Calculated properties

Task: estimate the LDA result for Ge₂As₂S₅ in P-3m1, #164 (remark: doubtful).
Answer: hole effective mass (harmonic mean over directions) 0.193 m0

Task: estimate the HSE06 result for HfSH2 in Pmn21 (remark: without LO-TO splitting).
Answer: highest Γ-point phonon frequency 1510 cm-1

Q: What does PBEsol give for ordered Cs₀.₅Li₀.₅I in P4/nmm, #129 (-3% uniaxial strain along [001]) (remark: without LO-TO splitting)?
A: The highest Γ-point phonon frequency is 345 cm-1.

Task: estimate the r2SCAN result for Ca2CuB in R3m.
Answer: calculated E_g 0.00 eV

Q: What does rSCAN give for Au₃Na₂Cs in P4/mmm, #123 (remark: doubtful: it includes the strain energy of another functional's geometry)?
A: The heat of formation is -0.25 eV per atom.

Task: estimate the BLYP result for Mo₃C₂ in R-3c, #167.
Answer: DOS within ~0.2 eV of E_F 0.818 states/eV per atom

Task: estimate the LMBJ result for PtCaAs₂O₈ in C2/m, #12 (remark: doubtful).
Answer: hole effective mass (harmonic mean over directions) 3.342 m0

Q: What does PBEsol give for Li₂RbPBr₆ in R-3, #148?
A: The c33 is 20.12 GPa, the c44 is 4.44 GPa, the ν_H is 0.270, the polycrystalline longitudinal sound velocity is 2.682 km s⁻¹, the aggregate shear-wave velocity V_S is 1.506 km s⁻¹ and the Debye temperature from elastic constants is 159.6 K.